Calculated properties

compound & symmetry & case & theory & remark & result \\
\hline
CaPtAl & Pnma, No. 62 & geometry optimized at the r²SCAN level, axis convention b < a < c & r2SCAN + SOC & - & ballistic-limit conductance per cross-sectional area, current crossing the (111) plane 0.481 ×10¹⁵ S/m² \\
dual cation-doped m-Hf$_{0.5}$Zr$_{0.5}$O$_2$ (P21/c) with La on 12.5% and Si on 6.25% of cation sites and charge-compensating vacancies on 3.12% of O sites & - & unstressed, disorder represented by a single Hf$_{13}$Zr$_{13}$La$_4$Si$_2$O$_{62}$ quasirandom cell & PBEsol & not checked against measurements & total energy relative to the ferroelectric orthorhombic phase (Pca21) 6.1 meV per formula unit \\
the reaction Al(EtCp)Cl2* → AlCl2* + (EtCp)* on Al/Ir-terminated IrAl(110) & - & - & r2SCAN+rVV10//rev-vdW-DF2 & this method puts whole depositions too far uphill & ΔE$_r$ (each adsorbed species calculated separately) 0.23 eV \\
β-SiC & - & $\mathrm{B_{C}}$, 3C polytype, charge +1, spin 1, about C3v symmetry, nucleus: C with 4 Si at 1.86 to 1.89 Å, 3.17 Å from the atom with the most spin, mean of 3 alike & PBEsol on HSE06 geometries & the ground state is unsure & isotropic ¹³C hyperfine coupling constant 0.63 MHz; b(¹³C) (where A∥ = a + 2b) 1.63 MHz; Voronoi spin population of the atom 0.029 electrons \\